When Y2GaAl5 (Cmcm) is calculated with r²SCAN, the formation energy is -0.5 eV/atom.

When NaMoO2 (P-1) is calculated with r2SCAN+U, the formation energy is -1.8 eV/atom.

When ZnIn4P4Te (R3m) is calculated with r²SCAN, the formation energy is -0.3 eV/atom.

We ran HSE on Mg2AsI5Br2 (P-1) and found that its formation energy is -0.9 eV/atom.

When Ba2Te7O16 (C2) is calculated with HSE, the formation energy is -1.3 eV/atom.

When PbCdSiSe4 (Fdd2) is calculated with r2SCAN+rVV10, the formation energy is -0.6 eV/atom.

When Hg2Zn3Se3 (Pmm2) is calculated with r2SCAN+rVV10, the formation energy is -0.6 eV/atom.

When K2Hg (Cmcm) is calculated with r²SCAN, the formation energy is -0.1 eV/atom.